Simulation summary

* isolated slab with 16 metal-atom layers built from bulk P21/c HfO2 in the (110) orientation, bare: r2SCAN+rVV10 (remark: not checked against measurements) average metal–oxygen bond distance for surface O bonded to 2 cations 1.98 Å, average Bader charge of 2-fold coordinated surface O -1.25 e, average metal–oxygen bond distance for surface O bonded to 3 cations 2.10 Å, average Bader charge of 3-fold coordinated surface O -1.31 e
* unsupported 4-cation-layer ZrO2 (100) slab cleaved from the cubic Fm-3m phase, bare: r2SCAN+rVV10 (remark: not checked against measurements; the film left that phase as it relaxed, and what it became depends on the search) average metal–oxygen bond distance for surface O bonded to 2 cations 2.03 Å, average Bader charge of 2-fold coordinated surface O -1.27 e, average metal–oxygen bond distance for surface O bonded to 4 cations 2.26 Å, average Bader charge of 4-fold coordinated surface O -1.34 e
* isolated slab with 6 metal-atom layers built from bulk P21/c Hf0.5Zr0.5O2 in the (111) orientation, Hf and Zr in alternate planes, bare: r2SCAN+rVV10 (remark: not checked against measurements) average metal–oxygen bond distance for surface O bonded to 2 cations 2.00 Å, average Bader charge of 2-fold coordinated surface O -1.26 e, average metal–oxygen bond distance for surface O bonded to 3 cations 2.15 Å, average Bader charge of 3-fold coordinated surface O -1.33 e, average metal–oxygen bond distance for surface O bonded to 4 cations 2.21 Å, average Bader charge of 4-fold coordinated surface O -1.35 e